Calculated properties

B3LYP-D4/C-PCM predicts that the second intermediate in the aqueous cleavage of the Si-Si bond of SiH(SiH3)2-SiH3 (a cluster model of silicon) by F⁻ with NH4⁺ (3 further explicit waters, etchant at 1 mol/L, its parts already together, associative path; at this point: with the bond broken and a new group on the center) has a Si–Si distance to the leaving group of 4.437 Å.
B3LYP-D4/C-PCM gives the second transition state in the aqueous cleavage of the Si-Si bond of SiH(SiH3)2-SiH3 (a cluster model of silicon) by H2F3⁻ (3 further explicit waters, etchant at 1 mol/L, associative path; at this point: Si-Si breaks and 2 H transfers) a Si–Si distance to the leaving group of 3.553 Å and an imaginary frequency magnitude of 505 cm⁻¹.
B3LYP-D4/C-PCM gives the second transition state in the aqueous oxidation of the Si-Si bond of Si(OH)3-SiH3 (a cluster model of silicon) by peracetic acid (3 further explicit waters, etchant at 1 mol/L, multistep oxidation; at this point: Si-O forms, Si-Si breaks and O-O breaks) a Si–Si distance to the leaving group of 2.427 Å and an imaginary frequency magnitude of 376 cm⁻¹.
B3LYP-D4/C-PCM predicts that the second transition state in the aqueous cleavage of the Si-Si bond of Si(SiH3)(CH3)(OH)-SiH3 (a cluster model of silicon with carbon) by HF2⁻ (3 further explicit waters, etchant at 1 mol/L, associative path; at this point: Si-Si breaks) has a Si–Si distance to the leaving group of 3.226 Å and an imaginary frequency magnitude of 77 cm⁻¹.